amorphous InZnO_x (In/Zn = 5/1), O atom (bonded to 3 In and 1 Zn; 3.03 Å from the defect) at an O vacancy holding one H (charge +1; as H on metal; the missing O was bonded to 3 In; nearest metals In at 1.9 Å, In at 2.0 Å, In at 2.1 Å, In at 3.6 Å and In at 3.7 Å) by r²SCAN (remark: not checked against measurements; a learned potential made the glass; without the cell's charged background, about 0.2 eV higher per unit of positive charge; with the core hole its sign may differ) => initial-state contribution to the O 1s binding energy shift from the average over O atoms in the defect-free film 0.25 eV, initial-state ΔBE(O 1s) vs. the same atom without the defect 0.24 eV